{"compound": "trigonal MgBe₇S₅Se₃", "space_group": "P3m1, trigonal", "method": "hybrid DFT (HSE06)", "formation enthalpy [eV atom⁻¹]": -1.10}